post-reaction complex of the ligand exchange NbHF4 + AlH3 → NbH2F3 + AlH2F in the gas phase, in the singlet electronic state by ωB97X-D3(BJ) => MBO of the extra F–Al bond between the two reactants 0.66, Hirshfeld fragment charge (first reactant) -0.17 e